DFT results

* low-cristobalite SiO2(101) (single-silanol coverage: 4.9 nm⁻²), band of the C-C stretch of CH3 bonded to C (the lower in wavenumber of 2 such; one mode per cell) at the reacting site after the step O-H* + Ru(EtCp)(dmpd) → O-Ru(dmpd)* + EtCpH (dmpd = 2,4-dimethylpentadienyl), 1.6 nm² surface cell: DFT-PBEsol (remark: such values missed their lab check in r2SCAN+rVV10; the product may have lower forms) harmonic frequency 868 cm⁻¹